Computed values

PET-OMat-S (machine-learned potential) predicts that CuAu-ordered AlGaN2 [P-4m2] has a shear modulus (Hill average) of 115.2 GPa, a Young's modulus (Hill average) of 284.8 GPa, an energy of mixing from GaN and AlN in the F-43m structure of 1.529 meV/atom, a Poisson's ratio (Hill average) of 0.236, a longitudinal speed of sound in a polycrystal of 8.490 km/s and a transverse speed of sound in a polycrystal of 4.989 km/s.
SevenNet-0 (machine-learned potential) predicts that Na3Li2ReO6 [#5] has a shear modulus (Hill average) of 34.92 GPa, a Young's modulus (Hill average) of 88.01 GPa, a highest zone-centre vibration of the computed cell of 755.9 cm⁻¹, an energy of mixing from Na5ReO6 and Li5ReO6 in the C2/m structure of 16.18 meV/atom, a Poisson's ratio (Hill average) of 0.260 and a longitudinal speed of sound in a polycrystal of 4.890 km/s.
MACE-MPA-0 (machine-learned potential) predicts that ScGaAl2O6 [#146] has a shear modulus (Hill average) of 102.2 GPa, a Young's modulus (Hill average) of 260.6 GPa, a highest zone-centre vibration of the computed cell of 686.5 cm⁻¹, a Poisson's ratio (Hill average) of 0.276, a longitudinal speed of sound in a polycrystal of 8.537 km/s and a transverse speed of sound in a polycrystal of 4.752 km/s.
DFT (PBE) predicts that NaLi2N3C3O3 [#8] has a shear modulus (Hill average) of 7.19 GPa, a Young's modulus (Hill average) of 19.15 GPa, a highest zone-centre vibration of the computed cell of 2250 cm⁻¹, an energy of mixing from NaNCO and LiNCO in the R3m structure of 5.065 meV/atom, a Poisson's ratio (Hill average) of 0.332 and a longitudinal speed of sound in a polycrystal of 3.993 km/s.